First-principles data

Formula & Space group & System & Theory & Remark & Result & experimental value \\
\hline
Ti$_{8}$N$_{3}$O$_{2}$ & No. 12 & (110) facet, 5.0-Å-thick slab & DFT (r2SCAN) & - & work function 3.53 eV & - \\
cubic STO & No. 221 & - & TASK & - & calculated widest gap near the Fermi level 2.720 eV; calculated gap between filled and empty levels 2.720 eV & band gap 3.2 eV (bulk) \\
Cu$_{2}$Ti$_{3}$O$_{8}$ & No. 12 & Zr at the Ti position (Zr$_\text{Ti}$) (site 1 of 2), 1 of 6 replaced & EV93 & not the ground state & net spin moment of the cell 3.995 μB; largest spin moment on one atom 0.610 μB & - \\
MgIn$_{8}$Bi$_{6}$ & No. 148 & Sb at the Bi position (Sb$_\text{Bi}$), 1 of 12 replaced & DFT (PBEsol) & - & density of states within about 0.4 eV of the Fermi level 0.407 states/eV per atom & - \\
ZrIr$_{2}$Zn & No. 225 & (110) facet, 8.9-Å-thick slab & hybrid DFT (HSE06) & - & density of states within about 0.2 eV of the Fermi level 0.389 states/eV per atom & - \\
Ca3AgIn2 & P4/mmm & - & r2SCAN+SOC & doubtful: it includes the strain energy of another functional's geometry & energy of formation -0.47 eV/atom & - \\
La$_{3}$PdIn$_{11}$ & No. 123 & neutral vacant In site (Va$_\text{In}$) (site 3 of 4), 30-atom supercell, elemental reference states & PET-OMAD-S (machine-learned potential) & - & defect formation energy 0.90 eV & - \\
CdHg4SeTe4 & Imm2 & (100) surface, 9.1 Å film & PET-OMAD-S (machine-learned potential) & - & surface energy 0.17 J/m2 & - \\
4H-zinc sulphide & - & Hf at the Zn position (Hf$_\text{Zn}$) (site 2 of 2), 1 of 16 replaced & DFT (r2SCAN) & doubtful: the moment doesn't fit the electron count, so bands are partly filled on this k-mesh & calculated widest gap near the Fermi level 2.565 eV; calculated gap between filled and empty levels 0.000 eV & undoped ZnS (4H, P63mc): band gap 3.85 eV \\
Y$_{3}$Cu$_{2}$Al & No. 123 & (110) facet, 7.3-Å-thick slab & hybrid DFT (HSE06) & - & work function 3.40 eV & - \\
HfZrCoNi & No. 38 & (110) facet, 7.6-Å-thick slab & hybrid DFT (HSE06) & - & calculated band gap 0.00 eV & - \\
Ba$_{2}$SrZn$_{3}$O$_{6}$ & No. 5 & - & DFT (PBEsol) & - & transverse speed of sound in a polycrystal 2.434 km/s; elastic Debye temperature 323.5 K & - \\